First-principles data

HSE06 + SOC run on Sr2Cu2S3 (C2/m), electrons finished: thermoelectric power (TEP) at 300 K with doping of 1e+18 per cubic centimetre = -469 μV/K, thermoelectric power (TEP) at 300 K with doping of 1e+19 per cubic centimetre = -275 μV/K, thermoelectric power (TEP) at 300 K with doping of 1e+20 per cubic centimetre = -112 μV/K, thermoelectric power (TEP) at 300 K with doping of 1e+21 per cubic centimetre = -22 μV/K
r2SCAN + SOC run on In₂S₅ (Cc), conduction-band electrons finished: thermoelectric power (TEP) at 300 K with doping of 1e+18 per cubic centimetre = -357 μV/K, thermoelectric power (TEP) at 300 K with doping of 1e+19 per cubic centimetre = -172 μV/K, thermoelectric power (TEP) at 300 K with doping of 1e+20 per cubic centimetre = -51 μV/K
HSE06 + SOC run on AgSc(SeO₄)₂ (C2/m), valence-band holes (remark: The holes are so heavy that they may hop rather than move in bands, which the calculation assumes) finished: thermoelectric power (TEP) at 300 K with doping of 1e+18 per cubic centimetre = 726 μV/K, thermoelectric power (TEP) at 300 K with doping of 1e+19 per cubic centimetre = 528 μV/K, thermoelectric power (TEP) at 300 K with doping of 1e+20 per cubic centimetre = 332 μV/K, thermoelectric power (TEP) at 300 K with doping of 1e+21 per cubic centimetre = 146 μV/K
HSE06 + SOC run on Sr₄Mg₃F₁₄ (P-62m), conduction-band electrons finished: thermoelectric power (TEP) at 300 K with doping of 1e+18 per cubic centimetre = -412 μV/K, thermoelectric power (TEP) at 300 K with doping of 1e+19 per cubic centimetre = -220 μV/K, thermoelectric power (TEP) at 300 K with doping of 1e+20 per cubic centimetre = -72 μV/K
HSE06 + SOC run on In5S5Br (Pmn21), holes finished: thermoelectric power (TEP) at 300 K with doping of 1e+18 per cubic centimetre = 502 μV/K, thermoelectric power (TEP) at 300 K with doping of 1e+19 per cubic centimetre = 306 μV/K, thermoelectric power (TEP) at 300 K with doping of 1e+20 per cubic centimetre = 128 μV/K, thermoelectric power (TEP) at 300 K with doping of 1e+21 per cubic centimetre = 17 μV/K
r2SCAN + SOC run on m-lanthanum orthovanadate, conduction-band electrons (remark: The electrons are so heavy that they may hop rather than move in bands, which the calculation assumes) finished: thermoelectric power (TEP) at 300 K with doping of 1e+18 per cubic centimetre = -767 μV/K, thermoelectric power (TEP) at 300 K with doping of 1e+19 per cubic centimetre = -569 μV/K, thermoelectric power (TEP) at 300 K with doping of 1e+20 per cubic centimetre = -370 μV/K, thermoelectric power (TEP) at 300 K with doping of 1e+21 per cubic centimetre = -172 μV/K
HSE06 + SOC run on AlSb (F-43m), electrons finished: thermoelectric power (TEP) at 300 K with doping of 1e+18 per cubic centimetre = -520 μV/K, thermoelectric power (TEP) at 300 K with doping of 1e+19 per cubic centimetre = -324 μV/K, thermoelectric power (TEP) at 300 K with doping of 1e+20 per cubic centimetre = -141 μV/K, thermoelectric power (TEP) at 300 K with doping of 1e+21 per cubic centimetre = -56 μV/K
HSE06 hybrid DFT run on TmNiSb (F-43m), conduction-band electrons finished: thermoelectric power (TEP) at 300 K with doping of 1e+18 per cubic centimetre = -578 μV/K, thermoelectric power (TEP) at 300 K with doping of 1e+19 per cubic centimetre = -381 μV/K, thermoelectric power (TEP) at 300 K with doping of 1e+20 per cubic centimetre = -189 μV/K, thermoelectric power (TEP) at 300 K with doping of 1e+21 per cubic centimetre = -48 μV/K
r2SCAN + SOC run on Mg₄ZnO₅ (C2/m), valence-band holes finished: thermoelectric power (TEP) at 300 K with doping of 1e+18 per cubic centimetre = 687 μV/K, thermoelectric power (TEP) at 300 K with doping of 1e+19 per cubic centimetre = 490 μV/K, thermoelectric power (TEP) at 300 K with doping of 1e+20 per cubic centimetre = 303 μV/K, thermoelectric power (TEP) at 300 K with doping of 1e+21 per cubic centimetre = 151 μV/K
r2SCAN + SOC run on Cd₂TeSe (I-42d), conduction-band electrons finished: thermoelectric power (TEP) at 300 K with doping of 1e+18 per cubic centimetre = -196 μV/K, thermoelectric power (TEP) at 300 K with doping of 1e+19 per cubic centimetre = -64 μV/K
r2SCAN + SOC run on CaWON2 (P1), electrons (remark: The undoped crystal's own electrons and holes change the coefficient by 10 μV/K or more up to 10¹⁸ per cm³ at 900 K, and the second set's often at heavier doping and lower temperature too. Those values hang on the gap, and on giving electrons and holes the same relaxation time. r2SCAN usually makes a gap too narrow. HSE06 gives these bands a gap of 1.62 eV) finished: thermoelectric power (TEP) at 300 K with doping of 1e+18 per cubic centimetre = -530 μV/K, thermoelectric power (TEP) at 300 K with doping of 1e+19 per cubic centimetre = -335 μV/K, thermoelectric power (TEP) at 300 K with doping of 1e+20 per cubic centimetre = -163 μV/K, thermoelectric power (TEP) at 300 K with doping of 1e+21 per cubic centimetre = -45 μV/K
HSE06 + SOC run on selenium monosulfide (P1), conduction-band electrons finished: thermoelectric power (TEP) at 300 K with doping of 1e+18 per cubic centimetre = -539 μV/K, thermoelectric power (TEP) at 300 K with doping of 1e+19 per cubic centimetre = -344 μV/K, thermoelectric power (TEP) at 300 K with doping of 1e+20 per cubic centimetre = -168 μV/K, thermoelectric power (TEP) at 300 K with doping of 1e+21 per cubic centimetre = -69 μV/K
r2SCAN + SOC run on dipotassium hexafluorotitanate (P-3m1), conduction-band electrons (remark: The electrons are so heavy that they may hop rather than move in bands, which the calculation assumes) finished: thermoelectric power (TEP) at 300 K with doping of 1e+18 per cubic centimetre = -884 μV/K, thermoelectric power (TEP) at 300 K with doping of 1e+19 per cubic centimetre = -686 μV/K, thermoelectric power (TEP) at 300 K with doping of 1e+20 per cubic centimetre = -487 μV/K, thermoelectric power (TEP) at 300 K with doping of 1e+21 per cubic centimetre = -290 μV/K
r2SCAN + SOC run on BaCuP (P6₃/mmc), valence-band holes (remark: The undoped crystal's own electrons and holes change the coefficient by 10 μV/K or more up to 10²⁰ per cm³ at 300 K, up to 10²¹ at 600 K and up to 10²¹ at 900 K, and the second set's often at heavier doping and lower temperature too. Those values, of which some even have their sign reversed, hang on the overlap, and on giving electrons and holes the same relaxation time. r2SCAN can close a real gap. HSE06 gives these bands no gap) finished: thermoelectric power (TEP) at 300 K with doping of 1e+18 per cubic centimetre = -1 μV/K, thermoelectric power (TEP) at 300 K with doping of 1e+19 per cubic centimetre = -1 μV/K, thermoelectric power (TEP) at 300 K with doping of 1e+20 per cubic centimetre = 1 μV/K, thermoelectric power (TEP) at 300 K with doping of 1e+21 per cubic centimetre = 20 μV/K
HSE06 + SOC run on CaAl₂Si₂ (P-3m1), conduction-band electrons finished: thermoelectric power (TEP) at 300 K with doping of 1e+18 per cubic centimetre = -42 μV/K, thermoelectric power (TEP) at 300 K with doping of 1e+19 per cubic centimetre = -44 μV/K, thermoelectric power (TEP) at 300 K with doping of 1e+20 per cubic centimetre = -58 μV/K, thermoelectric power (TEP) at 300 K with doping of 1e+21 per cubic centimetre = -27 μV/K
r2SCAN + SOC run on niobium(V) oxytriiodide (C2), valence-band holes (remark: The undoped crystal's own electrons and holes change the coefficient by 10 μV/K or more up to 10¹⁹ per cm³ at 900 K, and the second set's often at heavier doping and lower temperature too. Those values hang on the gap, and on giving electrons and holes the same relaxation time. r2SCAN usually makes a gap too narrow. HSE06 gives these bands a gap of 1.42 eV) finished: thermoelectric power (TEP) at 300 K with doping of 1e+18 per cubic centimetre = 609 μV/K, thermoelectric power (TEP) at 300 K with doping of 1e+19 per cubic centimetre = 411 μV/K, thermoelectric power (TEP) at 300 K with doping of 1e+20 per cubic centimetre = 217 μV/K, thermoelectric power (TEP) at 300 K with doping of 1e+21 per cubic centimetre = 40 μV/K
HSE06 + SOC run on zirconium(IV) fluoride (P2₁/c), conduction-band electrons finished: thermoelectric power (TEP) at 300 K with doping of 1e+18 per cubic centimetre = -628 μV/K, thermoelectric power (TEP) at 300 K with doping of 1e+19 per cubic centimetre = -430 μV/K, thermoelectric power (TEP) at 300 K with doping of 1e+20 per cubic centimetre = -238 μV/K, thermoelectric power (TEP) at 300 K with doping of 1e+21 per cubic centimetre = -86 μV/K
HSE06 + SOC run on ScGa(BO₃)₂ (R-3), valence-band holes finished: thermoelectric power (TEP) at 300 K with doping of 1e+18 per cubic centimetre = 745 μV/K, thermoelectric power (TEP) at 300 K with doping of 1e+19 per cubic centimetre = 547 μV/K, thermoelectric power (TEP) at 300 K with doping of 1e+20 per cubic centimetre = 350 μV/K, thermoelectric power (TEP) at 300 K with doping of 1e+21 per cubic centimetre = 168 μV/K
HSE06 + SOC run on CaCuScSe3 (P21/m), holes finished: thermoelectric power (TEP) at 300 K with doping of 1e+18 per cubic centimetre = 538 μV/K, thermoelectric power (TEP) at 300 K with doping of 1e+19 per cubic centimetre = 342 μV/K, thermoelectric power (TEP) at 300 K with doping of 1e+20 per cubic centimetre = 164 μV/K, thermoelectric power (TEP) at 300 K with doping of 1e+21 per cubic centimetre = 19 μV/K
r2SCAN + SOC run on LaYCu2O2S2 (P4mm), electrons finished: thermoelectric power (TEP) at 300 K with doping of 1e+18 per cubic centimetre = -392 μV/K, thermoelectric power (TEP) at 300 K with doping of 1e+19 per cubic centimetre = -205 μV/K, thermoelectric power (TEP) at 300 K with doping of 1e+20 per cubic centimetre = -94 μV/K, thermoelectric power (TEP) at 300 K with doping of 1e+21 per cubic centimetre = -30 μV/K
HSE06 + SOC run on Ge₃AsP₂ (C2/m), conduction-band electrons finished: thermoelectric power (TEP) at 300 K with doping of 1e+18 per cubic centimetre = -468 μV/K, thermoelectric power (TEP) at 300 K with doping of 1e+19 per cubic centimetre = -279 μV/K, thermoelectric power (TEP) at 300 K with doping of 1e+20 per cubic centimetre = -146 μV/K, thermoelectric power (TEP) at 300 K with doping of 1e+21 per cubic centimetre = -69 μV/K
r2SCAN + SOC run on Na3Rh(NO2)6 (R-3m), holes finished: thermoelectric power (TEP) at 300 K with doping of 1e+18 per cubic centimetre = 742 μV/K, thermoelectric power (TEP) at 300 K with doping of 1e+19 per cubic centimetre = 544 μV/K, thermoelectric power (TEP) at 300 K with doping of 1e+20 per cubic centimetre = 346 μV/K, thermoelectric power (TEP) at 300 K with doping of 1e+21 per cubic centimetre = 149 μV/K
HSE06 + SOC run on AgCuHgSiSe₄ (I-4), valence-band holes finished: thermoelectric power (TEP) at 300 K with doping of 1e+18 per cubic centimetre = 518 μV/K, thermoelectric power (TEP) at 300 K with doping of 1e+19 per cubic centimetre = 326 μV/K, thermoelectric power (TEP) at 300 K with doping of 1e+20 per cubic centimetre = 162 μV/K, thermoelectric power (TEP) at 300 K with doping of 1e+21 per cubic centimetre = 78 μV/K
r2SCAN + SOC run on SrIn2O4 (Pnma), electrons finished: thermoelectric power (TEP) at 300 K with doping of 1e+18 per cubic centimetre = -326 μV/K, thermoelectric power (TEP) at 300 K with doping of 1e+19 per cubic centimetre = -146 μV/K, thermoelectric power (TEP) at 300 K with doping of 1e+20 per cubic centimetre = -39 μV/K
r2SCAN + SOC run on ThGa₂ (P6/mmm), conduction-band electrons (remark: The undoped crystal's own electrons and holes change the coefficient by 10 μV/K or more up to 10²¹ per cm³ at 300 K, up to 10²¹ at 600 K and up to 10²¹ at 900 K, and the second set's often at heavier doping and lower temperature too. Those values hang on the overlap, and on giving electrons and holes the same relaxation time. r2SCAN can close a real gap) finished: thermoelectric power (TEP) at 300 K with doping of 1e+18 per cubic centimetre = -37 μV/K, thermoelectric power (TEP) at 300 K with doping of 1e+19 per cubic centimetre = -37 μV/K, thermoelectric power (TEP) at 300 K with doping of 1e+20 per cubic centimetre = -36 μV/K, thermoelectric power (TEP) at 300 K with doping of 1e+21 per cubic centimetre = -28 μV/K
r2SCAN + SOC run on Ba2ZrTiO6 (Fm-3m), electrons finished: thermoelectric power (TEP) at 300 K with doping of 1e+18 per cubic centimetre = -621 μV/K, thermoelectric power (TEP) at 300 K with doping of 1e+19 per cubic centimetre = -424 μV/K, thermoelectric power (TEP) at 300 K with doping of 1e+20 per cubic centimetre = -236 μV/K, thermoelectric power (TEP) at 300 K with doping of 1e+21 per cubic centimetre = -88 μV/K
HSE06 + SOC run on Ba₄Bi₃SbO₁₂ (C2/m), conduction-band electrons finished: thermoelectric power (TEP) at 300 K with doping of 1e+18 per cubic centimetre = -403 μV/K, thermoelectric power (TEP) at 300 K with doping of 1e+19 per cubic centimetre = -219 μV/K, thermoelectric power (TEP) at 300 K with doping of 1e+20 per cubic centimetre = -109 μV/K, thermoelectric power (TEP) at 300 K with doping of 1e+21 per cubic centimetre = -34 μV/K
HSE06 + SOC run on LaAgSeS (R-3m), valence-band holes finished: thermoelectric power (TEP) at 300 K with doping of 1e+18 per cubic centimetre = 661 μV/K, thermoelectric power (TEP) at 300 K with doping of 1e+19 per cubic centimetre = 462 μV/K, thermoelectric power (TEP) at 300 K with doping of 1e+20 per cubic centimetre = 265 μV/K, thermoelectric power (TEP) at 300 K with doping of 1e+21 per cubic centimetre = 78 μV/K
r2SCAN + SOC run on Bi₂MgHfO₆ (R3), conduction-band electrons finished: thermoelectric power (TEP) at 300 K with doping of 1e+18 per cubic centimetre = -552 μV/K, thermoelectric power (TEP) at 300 K with doping of 1e+19 per cubic centimetre = -356 μV/K, thermoelectric power (TEP) at 300 K with doping of 1e+20 per cubic centimetre = -172 μV/K, thermoelectric power (TEP) at 300 K with doping of 1e+21 per cubic centimetre = -49 μV/K
HSE06 + SOC run on Bi₄V₂O₁₁ (Cm), valence-band holes finished: thermoelectric power (TEP) at 300 K with doping of 1e+18 per cubic centimetre = 586 μV/K, thermoelectric power (TEP) at 300 K with doping of 1e+19 per cubic centimetre = 389 μV/K, thermoelectric power (TEP) at 300 K with doping of 1e+20 per cubic centimetre = 200 μV/K, thermoelectric power (TEP) at 300 K with doping of 1e+21 per cubic centimetre = 61 μV/K
r2SCAN + SOC run on ScZrTaO6 (P42nm), electrons finished: thermoelectric power (TEP) at 300 K with doping of 1e+18 per cubic centimetre = -698 μV/K, thermoelectric power (TEP) at 300 K with doping of 1e+19 per cubic centimetre = -500 μV/K, thermoelectric power (TEP) at 300 K with doping of 1e+20 per cubic centimetre = -304 μV/K, thermoelectric power (TEP) at 300 K with doping of 1e+21 per cubic centimetre = -126 μV/K
HSE06 + SOC run on AgHgSbSe2 (P21/m), holes finished: thermoelectric power (TEP) at 300 K with doping of 1e+18 per cubic centimetre = 357 μV/K, thermoelectric power (TEP) at 300 K with doping of 1e+19 per cubic centimetre = 172 μV/K, thermoelectric power (TEP) at 300 K with doping of 1e+20 per cubic centimetre = 50 μV/K